Calculated properties

an O vacancy in amorphous InGaZnO4 of low density (4.75 g/cm³) (168-atom sample no. 8) was studied in HSE06 + transition-state theory with r2SCAN prefactors (remark: a learned potential made the glass; not checked against measurements; corrected for the glass's own relaxation; a lower path may be missing), where its log10 of the defect's diffusivity in cm²/s (charge +2, at 100 °C) equals -23.0, its log10 of the defect's diffusivity in cm²/s (charge +2, at 200 °C) equals -18.5, its log10 of the defect's diffusivity in cm²/s (charge +2, at 300 °C) equals -15.6 and its log10 of the defect's diffusivity in cm²/s (charge +2, at 400 °C) equals -13.6.